Calculated properties

We ran HSE06 at r2SCAN's lattice on Va(O)-N(O) in wurtzite ZnO (P6₃mc, no. 186) (charge state +2, Cs symmetry) and found that its mean distance from N to 2 Zn neighbours (for the defect's N) is 1.911 Å.